Q: What does r²SCAN give for hexagonal WNiP2 [P63/mmc]?
A: The magnetic moment per atom is 0.00 μ_B/atom.

Q: What does r²SCAN give for V12Re3Tc [Cmmm]?
A: The bulk modulus is 241 GPa.

Task: estimate the r²SCAN result for trigonal Ba2Mg2Zn2B3As4N3 [P321].
Answer: bulk modulus 50 GPa

Q: What does r2SCAN0 give for trigonal SrY3Si8CN13 [P3]?
A: The computed electronic band gap is 5.47 eV.